hydroxylated α-cristobalite SiO₂(101) (single silanols, 4.9 OH/nm²), reaction O-SiHCl2* + NH2 → O-SiCl2* + NH3 (hydrogen abstraction by a radical; following O-H* + SiHCl3 → O-SiHCl2* + HCl; the grafted Si is bonded to one O of the surface), A_cell = 1.63 nm² by HSE06-D3(BJ)//r2SCAN+rVV10 => lowest unoccupied level of the slab (after the step, with any gaseous product gone, relative to vacuum) -3.69 eV
amorphous HfO₂ with 6.7 OH per 100 Å² of surface, tetrakis(dimethylamido)hafnium adsorbed on a full inhibitor layer of pyrrole (bound by pyrrole + OH* → C4H4N* + H2O; 3.3 per nm²), in-plane cell area 1.19 nm², pressure of the gas 10 Pa by transition-state theory on HSE06-D3(BJ)//r2SCAN+rVV10 (remark: not checked against measurements; one patch of a glass that a learned potential made; with estimated vibrations) => log10 of the equilibrium fractional coverage by the intact molecule, ignoring reactions (250 °C) -5.5
reaction SiC* → C* + Si* on Si-terminated CoSi2(111) by rev-vdW-DF2 (remark: this method missed its lab check) => activation barrier from the adsorbed reactant 1.02 eV
a-Al₂O₃ functionalized with OH at 7.2 groups/nm², surface O atom (bonded to H and Al, and to Al of the adsorbate; 0.5 Å below the adsorbate-free surface's top heavy atom) beside intact adsorbed AlEt3, adsorbed at a surface density of 0.90 × 10¹⁴ per cm² by HSE06 ΔSCF on r2SCAN+rVV10 geometries (remark: its lab check passed, but had no case like this; one small patch, and a learned potential made the glass; the surface is metastable, as it has a lower form) => core-level O 1s binding energy (from the vacuum level of the adsorbate-free surface, calibrated to one measured line) 537.31 eV, core-level O 1s binding-energy shift (relative to the substrate's own line) 1.32 eV
the gas-phase reaction Ti(N(CH3)2)4 → TiH(N(CH3)2)3 + CH3NCH2 by RPBE//PBE0-D3(BJ) (remark: the same calculation in ωB97M-V missed its lab check on main-group barriers) => activation enthalpy at 298 K (one step) 197.6 kJ/mol
CH₂CHCHC* dissociation to CHCHCHC* + H* at the (111) surface of nickel by r2SCAN+rVV10//rev-vdW-DF2 (remark: not checked against measurements) => reaction energy (each species adsorbed separately) -0.06 eV
one Mo atom on free-standing monolayer 1H-WS2 with two neighbouring S vacancies in the upper face by HSE06+rVV10 on r2SCAN+rVV10 geometries (remark: the same calculation in r2SCAN+rVV10 missed its lab check) => binding energy (at its deepest site, against the free atom, positive if bound) 4.01 eV, energy relative to the free atom (at the transition state for passing through) 0.27 eV, energy relative to an adatom on the pristine sheet (at its deepest site) -3.22 eV, energy relative to an adatom on the pristine sheet (at the transition state for passing through) 1.07 eV
a-InGaZnO (In:Ga:Zn = 2:1:1), In atom (bonded to 5 O at 2.02 to 2.45 Å), defect-free quenched configuration #7 by HSE06 on r2SCAN geometries (remark: such values missed their lab check, which had only other elements; a learned potential made the glass) => quadrupole coupling C_Q of ¹¹⁵In -246 MHz
β-Si₃N₄(0001) with 6.0 NH₂ and 6.0 NH per nm², after adsorbing 1.3 HCl per nm², reaction HCl(g) → HCl(surface, split or whole), 1.50 nm² slab cell by HSE06//r2SCAN+rVV10 (remark: not checked against measurements) => mean reaction energy (from zero up to this coverage) -0.89 eV, mean reaction energy (from 0.7 per nm² up to this coverage) -1.01 eV
gaseous PF3⁺, doublet, cation of: phosphorus trifluoride by ωB97X-D3(BJ) => harmonic wavenumber (mode 1 of 6 in ascending order) 338 cm-1, harmonic wavenumber (mode 2 of 6 in ascending order) 340 cm-1, harmonic wavenumber (mode 3 of 6 in ascending order) 461 cm-1, harmonic wavenumber (mode 4 of 6 in ascending order) 947 cm-1, harmonic wavenumber (mode 5 of 6 in ascending order) 1105 cm-1, harmonic wavenumber (mode 6 of 6 in ascending order) 1105 cm-1
near-interface V_Ge in a SiO₂/Si₀.₇₅Ge₀.₂₅(001) stack (Si₀.₇₅Ge₀.₂₅ strained to the Si lattice), 6.3 Å deep in Si₀.₇₅Ge₀.₂₅ from interface 1, site coordinated by 1 Ge and 3 Si by HSE06 (remark: one site in one model; a nearby site is lower; a lower state of another sort isn't counted; not converged with the cell's size; this method missed its lab check) => transition level above valence band of Si0.75Ge0.25 (-1/-2) 0.75 eV, transition level below conduction band of Si0.75Ge0.25 (-1/-2) 0.16 eV, transition level above valence band of amorphous SiO2 (-1/-2) 4.47 eV, transition level below conduction band of amorphous SiO2 (-1/-2) 3.00 eV
atomic C on O-precovered Ru(0001) (11.8 O/nm²), slab cell with a surface area of 1.02 nm² by r2SCAN+rVV10//rev-vdW-DF2 (remark: the same calculation in rev-vdW-DF2 missed its lab check on clean surfaces) => formation energy (against CH4(g) and H2(g)) 3.02 eV, change in adsorption energy from the clean surface (positive if weaker) 1.88 eV